Computed values

HSE06 ΔSCF on r²SCAN+rVV10 geometries predicts that a surface Zr atom (bonded to 6 O, and to N of the adsorbate; 1.5 Å below the adsorbate-free surface's top heavy atom) beside intact adsorbed NEt3 on (1̄11)-oriented monoclinic ZrO₂ after surface hydroxylation (4.5 × 10¹⁴ OH/cm² in bridging sites) (adsorbate coverage of 0.75 per nm²) (remark: its lab check passed, but had no case like this; less sure for a transition metal in a compound) has a core-level Zr 3d5/2 binding-energy shift (relative to the substrate's own line) of -0.15 eV.